Computed values

A Zn atom (bonded to 4 O; 2.58 Å from the defect) at interstitial H (charge +1; as a hydroxyl; nearest metals Ga at 2.3 Å, Ga at 2.4 Å, Zn at 2.6 Å, Zn at 2.6 Å and Ga at 2.9 Å) in amorphous form of InGaZnO4 was studied in HSE06 on r2SCAN geometries (remark: such values missed their lab check; a learned potential made the glass; the sign means little, as η is near 1), where its quadrupole coupling C_Q of ⁶⁷Zn equals 19.4 MHz.
Within LAK on r2SCAN geometries, a Zn atom (bonded to 4 O at 1.90 to 2.11 Å) in a-InZnO (In:Zn = 1:3) (defect-free, quenched sample 3) (remark: such values missed their lab check; a learned potential made the glass) is found to have a quadrupole coupling C_Q of ⁶⁷Zn of 21.8 MHz.
A Zn atom (bonded to 4 O at 1.92 to 2.09 Å) in non-crystalline In–Ga–Zn oxide with [In]:[Ga]:[Zn] = 1:1:2 (defect-free, quenched sample 4) was studied in HSE06 on r2SCAN geometries (remark: such values missed their lab check; a learned potential made the glass), where its quadrupole coupling C_Q of ⁶⁷Zn equals 32.4 MHz.
A Zn atom (bonded to 6 O; 3.48 Å from the defect) at an O vacancy (charge 0; the missing O was bonded to 2 In, 1 Ga and 1 Zn; nearest metals Zn at 1.8 Å, In at 1.8 Å, Ga at 2.3 Å, In at 2.6 Å and Zn at 3.3 Å) in non-crystalline In–Ga–Zn oxide with [In]:[Ga]:[Zn] = 1:3:6 was studied in r2SCAN (remark: such values missed their lab check; a learned potential made the glass; it may ionize in a larger cell; the sign means little, as η is near 1), where its quadrupole coupling C_Q of ⁶⁷Zn equals -20.2 MHz and its field-gradient asymmetry η equals 0.93.
A Zn atom (bonded to 4 O at 1.90 to 2.04 Å) in a-InZnO (In:Zn = 1:1) (defect-free, quenched sample 1) was studied in r2SCAN with semicore states (remark: such values missed their lab check; a learned potential made the glass), where its quadrupole coupling C_Q of ⁶⁷Zn equals -25.0 MHz.
A Zn atom (bonded to 4 O; 3.53 Å from the defect) at interstitial H (charge +1; as a hydroxyl; nearest metals Ga at 2.5 Å, In at 2.7 Å, In at 3.0 Å, In at 3.3 Å and Zn at 3.5 Å) in amorphous In-Ga-Zn oxide (In:Ga:Zn = 2:1:1) was studied in HSE06 on r2SCAN geometries (remark: such values missed their lab check; a learned potential made the glass), where its quadrupole coupling C_Q of ⁶⁷Zn equals 26.9 MHz.
Within LAK on r2SCAN geometries, a Zn atom (bonded to 5 O; 3.63 Å from the defect) at an O vacancy (charge +2; the missing O was bonded to 1 In, 1 Ga and 2 Zn; nearest metals Zn at 2.1 Å, Zn at 2.1 Å, In at 2.4 Å, Ga at 2.6 Å and In at 3.0 Å) in amorphous In-Ga-Zn oxide (In:Ga:Zn = 2:1:3) (remark: such values missed their lab check; a learned potential made the glass) is found to have a quadrupole coupling C_Q of ⁶⁷Zn of 14.4 MHz.
Within LAK on r2SCAN geometries, a Zn atom (bonded to 4 O; 3.70 Å from the defect) at interstitial H (charge -1; as a hydroxyl; nearest metals Zn at 2.3 Å, Zn at 2.3 Å, Zn at 2.5 Å, In at 2.7 Å and In at 3.1 Å) in non-crystalline In–Ga–Zn oxide with [In]:[Ga]:[Zn] = 4:2:3 (remark: such values missed their lab check; a learned potential made the glass; it may ionize in a larger cell; metals trap two of the electrons, and in HSE06 such forms are almost never as stable as charge +1) is found to have a quadrupole coupling C_Q of ⁶⁷Zn of -17.3 MHz.
Within HSE06 on r2SCAN geometries, a Zn atom (bonded to 4 O at 1.87 to 2.10 Å) in amorphous In-Ga-Zn oxide (In:Ga:Zn = 1:3:2) (defect-free, quenched sample 4) (remark: such values missed their lab check; a learned potential made the glass) is found to have a quadrupole coupling C_Q of ⁶⁷Zn of 25.1 MHz.
A Zn atom (bonded to 5 O; to 4 O without the defect; 2.34 Å from the defect) at an O vacancy holding one H (charge -1; as H on metal; the missing O was bonded to 2 In and 2 Zn; nearest metals Zn at 1.8 Å, In at 2.0 Å, Zn at 2.3 Å, In at 2.7 Å and In at 3.7 Å) in amorphous In-Ga-Zn oxide (In:Ga:Zn = 5:1:6) was studied in r2SCAN (remark: such values missed their lab check; a learned potential made the glass; it may ionize in a larger cell; metals trap two of the electrons, and in HSE06 such forms are almost never as stable as charge +1), where its quadrupole coupling C_Q of ⁶⁷Zn equals 33.5 MHz and its field-gradient asymmetry η equals 0.29.
A Zn atom (bonded to 4 O at 1.93 to 2.04 Å) in a-GaZnO (Ga:Zn = 1:1) (defect-free, quenched sample 1) was studied in HSE06 on r2SCAN geometries (remark: such values missed their lab check; a learned potential made the glass), where its quadrupole coupling C_Q of ⁶⁷Zn equals 16.3 MHz.
Within LAK on r2SCAN geometries, a Zn atom (bonded to 4 O; to 5 O without the defect; 2.04 Å from the defect) at an O vacancy holding one H (charge -1; as H on metal; the missing O was bonded to 1 Ga and 3 Zn; nearest metals Zn at 1.5 Å, Zn at 1.6 Å, Zn at 1.8 Å, Zn at 2.0 Å and Zn at 3.3 Å) in a-GaZnO (Ga:Zn = 1:2) (remark: such values missed their lab check; a learned potential made the glass; metals trap two of the electrons, and in HSE06 such forms are almost never as stable as charge +1) is found to have a quadrupole coupling C_Q of ⁶⁷Zn of 16.3 MHz.
A Zn atom (bonded to 4 O; 2.50 Å from the defect) at interstitial H (charge -1; as a hydroxyl; nearest metals Zn at 2.5 Å, Zn at 2.5 Å, Zn at 2.5 Å, Zn at 2.6 Å and Zn at 3.1 Å) in non-crystalline In–Ga–Zn oxide with [In]:[Ga]:[Zn] = 1:1:4 was studied in r2SCAN (remark: such values missed their lab check; a learned potential made the glass; metals trap two of the electrons, and in HSE06 such forms are almost never as stable as charge +1), where its quadrupole coupling C_Q of ⁶⁷Zn equals -16.1 MHz and its field-gradient asymmetry η equals 0.69.
A Zn atom (bonded to 4 O at 1.89 to 2.11 Å) in non-crystalline In–Ga–Zn oxide with [In]:[Ga]:[Zn] = 3:1:2 (defect-free, quenched sample 4) was studied in r2SCAN with semicore states (remark: such values missed their lab check; a learned potential made the glass), where its quadrupole coupling C_Q of ⁶⁷Zn equals 30.3 MHz.
Within r2SCAN, a Zn atom (bonded to 4 O; 3.68 Å from the defect) at interstitial H (charge +1; as a hydroxyl; nearest metals Ga at 2.3 Å, Zn at 2.6 Å, Ga at 2.7 Å, Zn at 2.9 Å and Zn at 3.1 Å) in a-GaZnO (Ga:Zn = 1:5) (remark: such values missed their lab check; a learned potential made the glass) is found to have a quadrupole coupling C_Q of ⁶⁷Zn of -25.9 MHz and a field-gradient asymmetry η of 0.41.